Simulation summary

## rhombohedral Li4Sn3O8 in R-3m
DFT-r2SCAN results
compression modulus: 94 GPa

## LiCd2GaTe4 in I-4
DFT-HSE06 results
computed E_g^dir: 1.92 eV

## rhombohedral NaGdO2 in R-3m
DFT-r2SCAN results
ΔE_f: -2.9 eV atom⁻¹

## monoclinic Mg5ZnO6 in C2/m
DFT-HSE06 results
ΔE_f: -2.6 eV atom⁻¹

## antiperovskite Co3CuN
DFT-r2SCAN results
compression modulus: 214 GPa

## monoclinic Ag2CdGeTe3Se in Cm
HSE06 with spin-orbit coupling where it matters, averaged at 300 K, over all directions results
average effective mass of holes with the HSE06 hybrid functional: 0.36 mₑ

## monoclinic Hf4C3 in C2/c
DFT-r2SCAN results
ΔE_f: -1.0 eV atom⁻¹

## orthorhombic Ba8Sr23RuO32 in Pmmm
DFT-r2SCAN results
crystal density: 5.30 g/cm^3
formation energy ΔE_cp relative to the most competing phases: 94 meV per atom
cohesive energy: 5.19 eV atom⁻¹

## orthorhombic La3Mg5 in Cmmm
DFT-r2SCAN results
shear modulus G: 19 GPa
elastic modulus (E): 48 GPa

## Fe7GaAl4 in P4/mmm
DFT-r2SCAN results
ΔE_f: -0.1 eV atom⁻¹

## orthorhombic TiCu6Zn in Pmm2
r2SCAN+rVV10 results
ΔE_f: 0.0 eV atom⁻¹

## Mg4Al6O13 in I-43m
DFT-r2SCAN results
ΔE_f: -3.1 eV atom⁻¹

## Sr3HfSn12O16 in P1
DFT-r2SCAN results
mean atomic volume: 19 Å^3/atom

## orthorhombic HfSi in Cmcm
DFT-r2SCAN results
ΔE_f: -0.9 eV atom⁻¹
measured: HfSi (Pnma): formation enthalpy = -142 kJ/mol (298 K)

## trigonal Y4Te2Br3 in P-3m1
optB86b-vdW results
mean atomic volume: 29 Å^3/atom

## monoclinic HfSn3O8 in P2
DFT-r2SCAN results
shear modulus G: 87 GPa
elastic modulus (E): 228 GPa

## tetragonal Fe4Pt in I4/m
DFT-r2SCAN results
ΔE_f: -0.2 eV atom⁻¹

## orthorhombic HfTi2C3(0 1 0) slab in Immm
the study of adsorption in HSE06+D4 (starting from r2SCAN's structures) results
ΔE_ads of H (HSE06-D4): -0.94 eV

## α-SrSiO3 in C2/c
DD-r2SCANH with spin-orbit coupling results
computed energy band gap: 8.6 eV

## monoclinic Sc3SbS in C2/c
r2SCAN+rVV10 results
compression modulus: 78 GPa

## tetragonal Ga2GeSe in I-42d
rev-vdW-DF2 results
crystal density: 4.94 g/cm^3
formation energy ΔE_cp relative to the most competing phases: -1 meV per atom

## monoclinic LiPdAu2O4 in P2/m, no spin
DFT-r2SCAN results
mean atomic volume: 12 Å^3/atom

## orthorhombic Zr3InN(1 3 0) slab in Cmcm
RPBE results
ΔE_ads(NH) at the RPBE level: -1.63 eV
ΔE_ads(NH2) at the RPBE level: -1.26 eV
E_ads(NH) − E_ads(NH2) (RPBE): -0.37 eV

## rhombohedral Zr2Ta4Al7 in R-3m
DFT-r2SCAN results
shear modulus G: 99 GPa
elastic modulus (E): 242 GPa